Calculated properties

Compound  Space group  Method  Remark  Result
Sn4Fe2Mn6Zr  P6/mmm  r²SCAN  -  atomic volume 17.6 Å^3/atom
KLuF4  P21/m  r²SCAN  -  E_f -3.93 eV atom⁻¹
CdAs2Te2  C2221  HSE06  -  calculated minimum direct energy gap 1.71 eV
Ca2SmPbN  P4/mmm  PBE  4f moments left out  net spin moment 0.00 Bohr magnetons per atom